First-principles data

1. a bilayer of PtSSe (Se-Pt-S from the bottom) on HfS2 in AbC AcB stacking, sites lettered from the bottom, anions in capitals, strained to a common lattice: optB86b-vdW (remark: not checked against measurements) valence-band maximum (VBM) vs. vacuum above the slab -6.514 eV, vacuum-aligned CBM (top-side vacuum reference) -6.024 eV
2. H-MoTe2 (one layer) over a polar α-In2Se3-prototype Ga2Te3 monolayer, 2×2 on √3×√3 cells, rotated by 30°, the polar layer strained to fit, the polar layer's dipole away from H-MoTe2, which lies on its sixfold side: HSE06 on r2SCAN+rVV10 geometries (remark: not checked against measurements) valence-band maximum (VBM) referenced to the upper vacuum level, at the zone-folded K point of the supercell -5.216 eV, share of the VBM partial charge density in layer 1 from the bottom 1 %, share of the VBM partial charge density in layer 2 from the bottom 99 %, conduction band minimum relative to the vacuum above, at M in the supercell's folded zone -4.768 eV, contribution of layer 1 from the bottom to the conduction band minimum 97 %, contribution of layer 2 from the bottom to the conduction band minimum 3 %